Calculated properties

HSE06, as a correction to r2SCAN+rVV10 run on TiNF (titanium nitride fluoride) [Pmmn, No. 59], (001)-oriented surface finished: E_vac − E_VBM (HSE06) = 7.03 eV, depth of the HSE06 conduction band minimum below the vacuum level = 5.29 eV
HSE06+D3 run on Zn2Si2As3P [C2] finished: computed band gap Eg = 1.72 eV
r2SCAN+rVV10 run on CuPtSbS2 [Cmc21], (150) surface finished: specific surface energy = 0.82 J/m^2
r2SCAN+rVV10 run on Sc-Au compound ScAu2 [I4/mmm, No. 139] finished: mean atomic volume = 18.1 Å³/atom